CHf4N (110) surface (No. 109), film thickness 5.3 Å by DFT-HSE06 -> work function Φ 3.5 eV
Ag2CuAl2 (R3m), (11-20) surface, 5.7 Å film by DFT-r2SCAN -> work function Φ 4.3 eV
HfNb2Si2 (P4/mbm), (100) surface, 6.8 Å film by DFT-r2SCAN -> work function Φ 4.1 eV
VNbO4 (C2/c), (110) surface, 8.8 Å film by DFT-PBEsol -> work function Φ 4.2 eV
AgLa2Mg4Pt (010) surface (No. 38), film thickness 8.8 Å by r2SCAN+SOC -> work function Φ 3.2 eV
bismuth dioxide (110) surface (No. 15), film thickness 15.4 Å by r2SCAN+D3(BJ) -> work function Φ 5.4 eV
Al5BaNiPt (100) surface (No. 44), film thickness 8.2 Å by WC -> work function Φ 3.5 eV
AlGeSc (100) surface (No. 129), film thickness 7.7 Å by DFT (LDA) -> work function Φ 3.9 eV